Simulation summary

[DFT (r2SCAN)] (001)-oriented AgC3ON3 surface (Pbca): IP = 5.93 eV
[DFT (r2SCAN)] (110)-oriented thortveitite-type Cd2V2O7 surface: IP = 7.51 eV
[r2SCAN+rVV10] (0001)-oriented NaPt4S8 surface (R-3m): IP = 3.21 eV
[r2SCAN+D4] Dy3NSe3 (Pnma), (100) surface (remark: 4f levels left out): IP = 5.35 eV
[DFT (r2SCAN)] (001)-oriented Ag2SiS3 surface (P21/c): IP = 5.74 eV
[r2SCAN+rVV10] (010)-oriented Cs3GeTe3 surface (C2/c): IP = 3.39 eV
[DFT (r2SCAN)] GeVF5 (C2/c), (110) surface: IP = 5.09 eV
[DFT (r2SCAN)] (11-20)-oriented 4H-ZnS surface: IP = 6.39 eV [measured: ZnS (phase not stated): ionisation energy 7.5 eV (photothreshold)]
[DFT (r2SCAN)] (110)-oriented BeGeN2 surface (I-42d): IP = 6.19 eV
[DFT (r2SCAN)] (110)-oriented NaInGe2O6 surface (C2/c): IP = 7.57 eV
[r2SCAN+rVV10] (001)-oriented C3S2 surface (Cmce): IP = 6.05 eV
[DFT (r2SCAN)] LuVO4 (Cmcm), (112) surface: IP = 7.23 eV
[DFT (r2SCAN)] (011)-oriented Na2O2 surface (Immm): IP = 3.08 eV
[DFT (r2SCAN)] (110)-oriented ordered inverse spinel MgGa2O4 surface (P4122): IP = 6.61 eV
[DFT (r2SCAN)] (31-2)-oriented ordered Sr0.2Ca0.8O surface (C2/m): IP = 4.08 eV
[DFT (r2SCAN)] Sr2Sc2O5 (Pbam), (010) surface: IP = 4.80 eV
[DFT (r2SCAN)] La7YAg8O16 (P-1), (1-21) surface: IP = 4.86 eV
[r2SCAN+rVV10] (001)-oriented NaCaSc3Te6 surface (C2): IP = 2.82 eV
[DFT (r2SCAN)] (101)-oriented Al2CTe surface (I-42d): IP = 4.68 eV
[r2SCAN+rVV10] (116)-oriented MgCd2Te3 surface (I-4m2): IP = 5.71 eV
[r2SCAN+U+rVV10] (11-1)-oriented Ti2WO6 surface (P-31m): IP = 5.27 eV
[r2SCAN+rVV10] AgZn2InTe4 (I-42m), (102) surface: IP = 5.35 eV
[DFT (r2SCAN)] YSF (Cmcm), (010) surface: IP = 5.86 eV
[r2SCAN+U] Ba2GeO4 (I4/mmm), (001) surface: IP = 3.08 eV